Simulation summary

dissociation step *CCHCCHCO → *CHCCHC + *CO on the (0001) facet of Co by r2SCAN+rVV10//rev-vdW-DF2 (remark: not checked against measurements; its magnetic state may differ from rev-vdW-DF2's) => reaction energy with each species adsorbed separately -0.57 eV